DFT results

Q: What does r²SCAN give for an ordered alloy with Sb on 1 of 8 P sites in InP (F-43m) (neutral In8P7Sb cell of symmetry F-43m, in shear on (111) along [11-2], other stresses relaxed)?
A: The shear-induced dilatation at 35% shear strain is -5.0 %.